DFT results

We ran N12 on MgAgInSe$_{3}$ (space group Cm, monoclinic) and found that its bulk modulus is 47 GPa.

When Ba$_{2}$SrSTeSe (space group Pm, monoclinic) is calculated with DFT (r2SCAN), the transverse speed of sound in a polycrystal is 2.243 km/s and the elastic Debye temperature is 224.7 K.

When a neutral missing Rb atom (v$_\text{Rb}$) in CsRb$_{2}$Ag$_{3}$Bi$_{2}$ (space group R-3m, rhombohedral) (32-atom cell, from the pure elements) is calculated with DFT (r2SCAN), the defect formation energy is 1.9 eV.

When a neutral missing Co atom (v$_\text{Co}$) (site 1 of 4) in ordered Ta$_{0.5}$Nb$_{0.5}$WCo$_{4}$ (space group P3m1, trigonal) (36-atom cell) is calculated with DFT (r2SCAN), the mean outward shift of the defect site's first shell of neighbours is -0.073 Å and the largest shift of a host atom is 0.083 Å.